Computed values

Task: estimate the r2SCAN with HSE06 band edges result for W on Zr's site in ZrSiO4 (I41/amd) (remark: spin-orbit coupling matters here, and is left out; less sure for a partly filled d or f shell; the carriers may be the host's own; a charge may not be stable; the host's gap may be too narrow).
Answer: (0/−1) thermodynamic transition level above the valence band edge 5.93 eV and (0/−1) thermodynamic transition level below the conduction band edge 0.52 eV